DFT results

monoclinic BiCd4Na4P2Sb (Pm, no. 6)
functional: vdW-DF2
remark: doubtful: it includes the strain energy of another functional's geometry
ΔH_mix relative to Na2Cd2PSb (R3m) and Na2Cd2PBi (R3m): 0.883 meV atom⁻¹